First-principles data

a-HfO2 with F coverage of 6.7 nm⁻², surface Hf atom (bonded to 3 O and 4 F, and to N of the adsorbate; 2.7 Å below the adsorbate-free surface's top heavy atom) beside intact adsorbed aniline, coverage = 0.84/nm2 by r2SCAN+rVV10 (remark: one small patch, and a learned potential made the glass; the surface is metastable, as it has a lower form) => minimum Hf–O bond length 2.01 Å, longest Hf–O bond length 2.03 Å, minimum Hf–F bond length 2.19 Å, longest Hf–F bond length 2.47 Å, interatomic distance of the Hf-N bond (substrate to adsorbate) 2.47 Å